Simulation summary

r2SCAN+rVV10 run on tetragonal MnNbRh6 (space group P4/mmm, tetragonal), V_{Mn}[0] center, 32-atom cell, μi = μi(pure element) (remark: doubtful: it includes the strain energy of another functional's geometry) finished: E_f = 3.14 eV